formula, case, functional, remark, result
amorphous 1:2:1 indium-gallium-zinc oxide, "O atom (neighbours Ga at 1.87 Å (which has 5 O), Ga at 1.88 Å (3 O), In at 2.08 Å (5 O); 2.57 Å from the defect) at an O vacancy (charge 0; the missing O was bonded to 1 In and 2 Ga; nearest metals Ga at 1.6 Å, Ga at 1.6 Å, In at 2.9 Å, Ga at 3.1 Å and Zn at 3.1 Å)", LAK ΔSCF on r2SCAN geometries, not checked against measurements; a learned potential made the glass, O 1s BE shift vs. mean O BE of the defect-free film -0.10 eV
"hydroxylated hexagonal La2O3(0001), with 10.0 OH per nm²", "surface O atom (bonded to H and 2 La; 0.1 Å above the adsorbate-free surface's top heavy atom) beside the adsorbed product of the step O-Zr(NEtMe)3* + H2O → O-Zr(NEtMe)2(OH)* + HNEtMe (earlier: Zr(NEtMe)4 binds at O-H and loses NEtMe as HNEtMe), coverage 0.83 per nm²", PBEsol ΔSCF on r2SCAN+rVV10 geometries, "its lab check passed, but had no case like this; one of several forms of this termination; the surface is metastable, as it has a lower form; the substrate's O line converged slowly; the product may have lower forms; a little less sure, as it converged slowly", EB(O 1s) − EB(substrate O 1s) 2.06 eV